Ge on Si's site next to Zn on Si's site in diamond cubic Si (space group Fd-3m) (charge +1, spin 3/2, about C3v symmetry, nucleus: Si with 4 Si at 2.35 to 2.36 Å, 3.82 Å from the atom with the most spin, mean of 3 alike) was studied in HSE06 hybrid DFT (remark: the ground state is unsure; probably depends on the cell's size; sensitive to the k-mesh), where its Voronoi spin population of the atom equals 0.037 electrons, its p-orbital spin population in the atom's PAW sphere equals 0.014 electrons and its d contribution to the site's PAW-sphere spin magnetisation equals 0.003 electrons. Within PBEsol on HSE06 geometries, B on Si's site next to N on O's site in α-quartz SiO2 (space group P3221) (charge 0, spin 1, about C1 symmetry, nucleus: Si with 3 O at 1.59 to 1.60 Å and 1 N at 1.78 Å, 1.78 Å from the atom with the most spin) (remark: the ground state is unsure; HSE06, which gave the structure, may spread the hole too far) is found to have a Voronoi spin population of the atom of 0.016 electrons. The point defect Si(Hf) in polar orthorhombic hafnium oxide (space group Pca2_1) (charge +1, spin 1/2, about C1 symmetry, nucleus: Hf with 7 O at 2.04 to 2.32 Å, 3.54 Å from the atom with the most spin) was studied in HSE06 hybrid DFT (remark: the electron may be partly the host's own), where its Voronoi spin population of the atom equals -0.001 electrons and its d contribution to the site's PAW-sphere spin magnetisation equals -0.001 electrons. Within r2SCAN on HSE06 geometries, the point defect Ta(i) in 4H-silicon carbide (space group P6_3mc) (4H polytype, charge 0, spin 1/2, about C3v symmetry, nucleus: Si with 4 C at 1.78 to 2.01 Å and 1 Ta at 2.25 Å, 2.25 Å from the atom with the most spin, mean of 3 alike) is found to have a Voronoi spin population of the atom of 0.022 electrons.